According to r2SCAN+D3(BJ), In3Al2P4Sb (Imm2) has an E_f of -0.40 eV per atom.
According to r2SCAN+D3(BJ), mercury monoxide (HgO) (P3_221) (+2.4% axial strain along [0001] at fixed cross-section) has a lowest optical-branch frequency at the BZ center (negative for an imaginary mode) of 36.34 cm-1.
At the r²SCAN level, Mg2PbGeAs4 (I-4) shows an E_f of -0.32 eV per atom.
According to r2SCAN+rVV10, CoRu3Pd4Si4 (I-42m) has a calculated electronic band gap of 0.00 eV.
At the HSE level, γ-phosphorus(V) nitride (under an applied pressure of 8 GPa) shows a calculated electronic band gap of 4.29 eV. Measurements on P3N5 (amorphous) find an optical gap of 5.1 eV (film, approximate value).
According to GGA-PBEsol, Zr2SSeTe2 (Imm2) has a VRH shear modulus G of 15.55 GPa, a Young's modulus E in the Hill approximation of 40.60 GPa, a Voigt-Reuss-Hill Poisson ratio ν_VRH of 0.305, an aggregate compressional wave velocity V_P of 3.196 km/s, a polycrystalline transverse sound velocity of 1.692 km/s and a Debye temperature Θ_D from the average sound velocity of 185.5 K.
According to PBE0, CuAu-ordered GaAlN2 (P-4m2) (under an applied pressure of 5 GPa) has a calculated E_g^dir of 5.095 eV.
At the DFT-LDA level, CdHg3S2Te2 (Amm2) shows a V/N of 29.0 Å^3/atom.
At the DFT-LDA level, CaMgZn (I4mm) shows a V/N of 22.3 Å^3/atom.
According to TM, Fe3Ga (Immm) (+2% uniaxial strain along [010], other dimensions held) has a magnetization M of 1.79 μB per atom.
According to GGA-PBEsol, Sr3NF3 (Pm-3m) (remark: without LO-TO splitting) has a top zone-centre optical mode of 280 cm-1.
According to r2SCAN+rVV10, Zr3S2Te4 (P3m1) has an E_f of -1.32 eV per atom.
According to r²SCAN, InPOS3 (P1) has a V/N of 23.1 Å^3/atom.
At the HSE level, lithium indium ditelluride (LiInTe2) (P-3m1) shows a calculated E_g^dir of 1.512 eV. As measured, LiInTe2 (tetragonal, I-42d) has a band gap of 1.5 eV (direct).
At the HSE level, CuZn2GaTe4 (I-42m) ((100) biaxial strain, ε = +0.8%) (remark: without LO-TO splitting) shows a top zone-centre optical mode of 201 cm-1.
According to LDA (VWN), AuCuGa2O4 (P-6m2) (remark: doubtful: the gap is so narrow that the bands may be inverted) has a CBM effective mass of 0.44 m0.